First-principles data

Compound; Space group; experimental value; Theory; Result
AlLaO3; Imma; AlLaO3 (phase not stated): electronic permittivity 4; DFT (r2SCAN); "electronic permittivity 4.40; lowest optical vibration at Γ 15 cm⁻¹; highest vibration at Γ, with the longitudinal shift 767 cm⁻¹"
MgO; Fm-3m; electronic permittivity 2.95 (table mostly at 300 K); DFT (r2SCAN); "electronic permittivity 3.00; lowest optical vibration 399 cm⁻¹; highest vibration at Γ, with the longitudinal shift 719 cm⁻¹; polar coupling factor 1/ε∞ − 1/ε0 0.231"
Ga2SbP; P-4m2; -; hybrid DFT (HSE06); "electronic permittivity 11.50; lowest optical vibration at Γ 79 cm⁻¹; highest vibration at Γ, with the longitudinal shift 347 cm⁻¹"
Rb3GaO3; C2/m; -; hybrid DFT (HSE06); "electronic permittivity 2.78; lowest optical vibration at Γ 43 cm⁻¹; highest vibration at Γ, with the longitudinal shift 646 cm⁻¹"
ReO2N; Cmcm; -; DFT (r2SCAN); electronic permittivity 6.13
LiSCN; Pnma; -; DFT (r2SCAN); electronic permittivity 3.31
W4SrNa3O7N5; P1; -; DFT (r2SCAN); "electronic permittivity 7.50; lowest optical vibration at Γ 65 cm⁻¹; highest vibration at Γ, with the longitudinal shift 1103 cm⁻¹; total width of the hyperbolic ranges 688 cm⁻¹; lowest polar vibration 65 cm⁻¹"
Na2HgO2; I4/mmm; -; hybrid DFT (HSE06); "electronic permittivity 3.19; lowest optical vibration at Γ 114 cm⁻¹; highest vibration at Γ, with the longitudinal shift 724 cm⁻¹"
RbCl5; I4/mmm; -; DFT (r2SCAN); electronic permittivity 2.81
Al2BP3O12; P1; -; DFT (r2SCAN); "electronic permittivity 2.26; lowest optical vibration at Γ 69 cm⁻¹; highest vibration at Γ, with the longitudinal shift 1297 cm⁻¹"
Li2MgSiO4; I-4; -; hybrid DFT (HSE06); "electronic permittivity 2.54; lowest optical vibration at Γ 258 cm⁻¹; highest vibration at Γ, with the longitudinal shift 1012 cm⁻¹"
Mo3HgSe6; P-6m2; -; DFT (r2SCAN); electronic permittivity 13.52